With r²SCAN, we obtain for Co2PtNi3Al6 (space group P2/m) an electronic DOS in a window of about ±0.4 eV centered on the Fermi energy of 0.330 states/eV per atom, a spin polarisation near the Fermi level of 5.22 % and a largest single-site spin moment (m_max) of 1.033 μ_B.

Calculations on a LaNiGe(11-20) slab (space group #194) (thickness t = 8.2 Å) with HSE06 yield a work function φ of 3.70 eV.

With HSE06, we obtain for Ti4C2O (space group #12) a computed band-gap energy of 0.00 eV.

Calculations on Y substituting for Zr in Hf3ZrS7Te (space group P3m1) (1 in 4) with rVV10 yield an energy of substitution of -0.36 eV.

Calculations on platinum incorporated on the tellurium sublattice (site 3 of 5) in Ga7Te10 (space group #155) (on 1 of 20 sublattice sites) with r²SCAN yield an energy of substitution of 1.01 eV.

Calculations on a Gd2AgZn(110) slab (space group #123) (thickness t = 7.6 Å) with HSE06 yield a magnetization M of 3.95 μB per atom.

Calculations on a neutral Pt vacancy in MgPtCu4 (space group F-43m) (24-atom cell) with optB88-vdW yield an electronic DOS in a window of about ±0.4 eV centered on the Fermi energy of 0.357 states/eV per atom.

With PBEsol, we obtain for Cu3AgCd2Ge2Se4Te4 (space group #1) an E_f of -0.21 eV per atom.

With PBEsol, we obtain for AuCu3Sn2Bi2 (space group P3m1) an E_f of -0.02 eV per atom.

Calculations on the (11-20) surface of K5LiSb2 (space group R-3m) (11.9 Å film) with r²SCAN yield a ⟨d_NN⟩ of 3.184 Å, a z_max − z_min of the slab's atomic positions of 9.885 Å and a shortest interatomic distance of 2.619 Å.

Calculations on sodium incorporated on the copper sublattice (site 2 of 2) in famatinite-type Cu3AsSe4 (on 1 of 15 sublattice sites) with HISS yield an electronic DOS in a window of about ±0.4 eV centered on the Fermi energy of 0.005 states/eV per atom.

Calculations on an Au2Sn(101) slab (space group #139) (thickness t = 13.6 Å) with r2SCAN+SOC yield a work function φ of 4.41 eV.

With PET-OMAD-S (machine-learned potential), we obtain for cadmium incorporated on the indium sublattice (14-fold site) in Y5AgIn4 (space group #123) (on 1 of 16 sublattice sites) an energy of substitution of 0.35 eV.

Calculations on the (100) surface of Ti5Si (space group Cmmm) (9.8 Å film) with LDA yield an electronic DOS in a window of about ±0.2 eV centered on the Fermi energy of 1.391 states/eV per atom.

With r²SCAN, we obtain for a La2CuSi(11-20) slab (space group #160) (thickness t = 4.2 Å) an electronic DOS in a window of about ±0.2 eV centered on the Fermi energy of 0.857 states/eV per atom.

Calculations on the (110) surface of Ti3Pt5 (space group P4/mmm) (7.0 Å film) with HSE06 yield a work function φ of 4.57 eV.

Calculations on Fr5Cl2I3 (space group #12) with SOGGA yield an E_f of -1.69 eV per atom.

With r²SCAN, we obtain for bismuth incorporated on the vanadium sublattice in paramontroseite vanadium dioxide (on 1 of 8 sublattice sites) an electronic DOS in a window of about ±0.4 eV centered on the Fermi energy of 0.333 states/eV per atom, a spin polarisation near the Fermi level of 95.67 %, a net spin magnetic moment per cell of 6 μ_B and a largest single-site spin moment (m_max) of 1.020 μ_B.

Calculations on C substituting for N (next to 3 Mg and 3 Mo) in MgZnMo2N4 (space group P-3m1) (1 in 16) with HSE06 yield an energy of substitution of 2.69 eV.

Calculations on gold incorporated on the zinc sublattice in La4Ag3Zn (space group #123) (on 1 of 4 sublattice sites) with optB88-vdW (remark: doubtful: it includes the strain energy of another functional's geometry) yield an energy of substitution of -0.94 eV.

With HSE12s, we obtain for an InSnBi(11-20) slab (space group #156) (thickness t = 3.4 Å) a computed band-gap energy of 0.00 eV.

With HSE06, we obtain for a Ga4SiO8(001) slab (space group #12) (thickness t = 15.1 Å) a computed minimum direct band gap of 2.914 eV.

Calculations on a V2PtSi2(100) slab (space group #127) (thickness t = 9.3 Å) with PBEsol yield a surface energy γ of 2.50 J m-2.

With PBEsol, we obtain for NiAu2 (space group #139) a wavenumber of the lowest-lying optical phonon at the Brillouin zone centre (negative if imaginary) of 86.28 cm-1.

With PBE0, we obtain for Ca3SiO (space group Pm-3m) an energy at which optical absorption first reaches 10 per micrometre of 1.233 eV, a 589 nm reflectivity of 30.38 %, a real refractive index (589 nm) of 3.069, an Im(ñ) at 589 nm of 1.037, a real refractive index (193 nm) of 1.305 and an Im(ñ) at 193 nm of 1.897.

Calculations on a Rh2AgSi(110) slab (space group #123) (thickness t = 8.1 Å) with HSE06 yield a computed band-gap energy of 0.00 eV.

Calculations on a Nb6MoRu(100) slab (space group #139) (thickness t = 11.3 Å) with LDA yield a computed band-gap energy of 0.00 eV.

Calculations on a neutral strontium vacancy in strontium thioaluminate (space group #66) (28-atom supercell, referenced to the pure elements) with SOGGA (remark: doubtful: it includes the strain energy of another functional's geometry) yield a formation energy of 7.95 eV.

Calculations on SnAu2F8 (space group P-1) with HISS yield a computed minimum direct band gap of 3.798 eV.

Calculations on AlGaSiO5 (space group Cmc21) with rev-vdW-DF2 (remark: doubtful: it includes the strain energy of another functional's geometry) yield an enthalpy of mixing ΔH_mix from the Cmcm end members Al2SiO5 and Ga2SiO5 of 3.242 meV/atom.

Calculations on a sheet of InSbS2Se (space group P21/m) (2 layers) with HSE06+D3 yield a CBM depth below vacuum of 4.14 eV.

Calculations on Cs2KCr3Te6 (space group #12) with HSE06 yield a largest single-site spin moment (m_max) of 3.433 μ_B.